Calculated properties

[transition-state theory on optB88-vdW//r2SCAN+rVV10] bare TiN(100), MoCl5 adsorbed on a full inhibitor layer of acetone (bound by acetone → C3H5O* + ½ H2; 3.4 per nm²), 1.78 nm² cell, gas at 10 Pa (remark: not checked against measurements; with estimated vibrations): log10 of the equilibrium fractional coverage by the intact molecule at 400 °C, ignoring reactions = 0.0
[transition-state theory on rev-vdW-DF2//r2SCAN+rVV10] amorphous HfO2 surface with an OH density of 6.7 nm⁻², tetrakis(dimethylamido)hafnium adsorbed on a full inhibitor layer of p-toluidine (bound by toluidine + OH* → C7H8N* + H2O; 4.2 per nm²), less one molecule per cell,, 1.19 nm² cell, gas at 10 Pa (remark: not checked against measurements; one patch of a glass that a learned potential made; with estimated vibrations): log10 of the equilibrium fractional coverage by the intact molecule at 250 °C, ignoring reactions = -9.1
[transition-state theory on optB88-vdW//r2SCAN+rVV10] bare (111) face of copper, tricarbonyl(trimethylenemethane)ruthenium adsorbed on a full inhibitor layer of 1,2,4-triazole (bound by triazole → C2H2N3* + ½ H2; 5.4 per nm²), 1.48 nm² cell, gas at 10 Pa (remark: not checked against measurements; with estimated vibrations): log10 of the equilibrium fractional coverage by the intact molecule at 250 °C, ignoring reactions = -8.9
[transition-state theory on r2SCAN+rVV10] bare (110) face of tungsten, MoO2Br2 adsorbed on a full inhibitor layer of (dimethylamino)trimethylsilane (bound by SiMe3(NMe2) → SiC5H14N* + ½ H2; 2.0 per nm²), 1.48 nm² cell, gas at 10 Pa (remark: not checked against measurements; with estimated vibrations): log10 of the equilibrium fractional coverage by the intact molecule at 400 °C, ignoring reactions = 0.0
[transition-state theory on ωB97M-V//r2SCAN+rVV10] amorphous SiO2 with 4.1 OH per nm², dicarbonyl(cyclopentadienyl)cobalt adsorbed on a full inhibitor layer of bis(dimethylamino)dimethylsilane (bound by SiMe2(NMe2)2 + H* → SiC4H12N* + C2H7N; 2.1 per nm²), less one molecule per cell,, 1.45 nm² cell, gas at 10 Pa (remark: not checked against measurements; one patch of a glass that a learned potential made; the reference layer relaxed to a lower form; the slab has a lower form; with estimated vibrations): log10 of the equilibrium fractional coverage by the intact molecule at 250 °C, ignoring reactions = -7.1